Computed values

r²SCAN predicts that diffusion of interstitial helium in SiC (4H, neutral charge state) (remark: this method missed its lab check) has an Em in the (0 0 1) plane of 2.15 eV.
r2SCAN+rVV10 predicts that a dilute Cu solute in NiAs-type ScTe in P63/mmc (remark: it replaces Te; with a chemical potential of -2.6 eV for the replaced atom) has a ΔH_sol (elemental solute reference) of 0.46 eV.
r²SCAN gives the neutral selenium vacancy in Al3AgAs2Se2 in P-4m2 (selenium chemical potential at its upper limit) an E_form of 2.7 eV.
HSE gives lanthanum replacing barium in MoZnBa2O6 in Fm-3m (remark: further charges may be stable) a (+1/0) defect level above the top of the valence band of 3.24 eV and a (+1/0) defect level below the bottom of the conduction band of 0.39 eV.